DFT results

rVV10 run on rhombohedral Li2TeI6 (space group R-3, #148) (remark: doubtful) finished: electron effective mass = 0.89 electron masses